Crystal	Space group	System	Theory	Remark	Result
Si7C3	Cm	-	PBE+D3	-	density of states within about 0.4 eV of the Fermi level 0.199 states/eV per atom
RuIrO4	Cmmm	under -1.5% of biaxial strain in the (100) plane ({110} on the underlying tetragonal axes)	DFT-LDA	-	density of states within about 0.4 eV of the Fermi level 0.498 states/eV per atom
pyrite-type SiP2	Pa-3, #205	-	DFT-LDA	-	density of states within about 0.4 eV of the Fermi level 0.136 states/eV per atom
tetragonal Zr2Fe	-	substitutional Al impurity at the Fe site (Al_Fe), 1 in 8	GGA-PBEsol	-	density of states within about 0.4 eV of the Fermi level 1.119 states/eV per atom
ordered Ta0.5Nb0.5N	Imm2, #44	substitutional B impurity at the N site (B_N) (next to 4 Nb and 2 Ta), 25% B	r2SCAN+SOC	-	density of states within about 0.4 eV of the Fermi level 0.521 states/eV per atom
HfTa2Mo3C6	Pm, #6	-	SCAN	-	density of states within about 0.4 eV of the Fermi level 0.386 states/eV per atom
Li3Ag	Fm-3m, #225	-	vdW-DF-cx	-	density of states within about 0.4 eV of the Fermi level 0.367 states/eV per atom
Ta2TiC3	I4/mmm, #139	neutral vacancy on the Ti sublattice (V_Ti), 30-atom cell	GGA-PBEsol	-	density of states within about 0.4 eV of the Fermi level 0.261 states/eV per atom
TiMoSi4	P2/c, #13	neutral vacancy on the Mo sublattice (V_Mo), 24-atom cell	GGA-PBEsol	-	density of states within about 0.4 eV of the Fermi level 0.359 states/eV per atom
Ir4AlGa3	Im-3m	-	r2SCAN+rVV10	doubtful	density of states within about 0.4 eV of the Fermi level 0.316 states/eV per atom
Ta3W4	R3, #146	-	r2SCAN+D3(BJ)	-	density of states within about 0.4 eV of the Fermi level 0.567 states/eV per atom
Sc4Ir7Si6	Im-3m, #229	substitutional Sb impurity at the Si site (Sb_Si), 1 in 12	r²SCAN	-	density of states within about 0.4 eV of the Fermi level 0.353 states/eV per atom
Ba2TiNbO6	P4/mmm, #123	neutral vacancy on the O sublattice (V_O) (next to 2 Nb), 30-atom cell	revPBE	-	density of states within about 0.4 eV of the Fermi level 0.322 states/eV per atom
NbC	I4/mmm, #139	under +1.6% of biaxial strain in the (001) plane	GGA-PBEsol	-	density of states within about 0.4 eV of the Fermi level 0.369 states/eV per atom
face-centered cubic Co	-	Cu on a lattice site (Cu_Co), 1 in 27	RPBE	-	density of states within about 0.4 eV of the Fermi level 1.098 states/eV per atom; spin polarisation near the Fermi level -69.11 %; net spin moment of the cell 42.27 μB; largest spin moment on one atom 1.680 μB
WMo2C3	P-6m2, #187	neutral vacancy on the C sublattice (V_C) (next to 6 Mo), 24-atom cell	GGA-PBEsol	-	density of states within about 0.4 eV of the Fermi level 0.351 states/eV per atom
CsO2	I4/mmm, #139	substitutional F impurity at the O site (F_O), under -2% of biaxial strain in the (001) plane, 1 in 16	GGA-PBEsol	-	density of states within about 0.4 eV of the Fermi level 1.270 states/eV per atom
IrPtNi2Si4	Pm, #6	substitutional Ge impurity at the Si site (Ge_Si) (next to 2 Ir, 3 Ni and 1 Pt), 25% Ge	r2SCAN+rVV10	-	density of states within about 0.4 eV of the Fermi level 0.295 states/eV per atom
MoSi2C3	P3m1	neutral C vacancy (site 2 of 6), 48-atom cell	GGA-PBE	-	density of states within about 0.4 eV of the Fermi level 0.290 states/eV per atom
ordered PtGe0.5Si0.5	Pmc2_1, #26	substitutional Sb impurity at the Si site (Sb_Si), under +1% of biaxial strain in the (001) plane (on the ordered crystal's own axes), 12.5% Sb	GGA-PBE	-	density of states within about 0.4 eV of the Fermi level 0.290 states/eV per atom
PdTeSe	P3m1, #156	neutral vacancy on the Te sublattice (V_Te), 27-atom cell	GGA-PBEsol	-	density of states within about 0.4 eV of the Fermi level 0.489 states/eV per atom
Mg4P2Se	P4/mmm, #123	substitutional Bi impurity at the Mg site (Bi_Mg) (next to 2 P and 2 Se), 1 in 16	r2SCAN+rVV10	-	density of states within about 0.4 eV of the Fermi level 0.286 states/eV per atom
NbWCr2N2	P4/nmm, #129	-	GGA-PBE	-	density of states within about 0.4 eV of the Fermi level 0.445 states/eV per atom
NbMoN2	Imm2, #44	-	GGA-PBE	-	density of states within about 0.4 eV of the Fermi level 0.399 states/eV per atom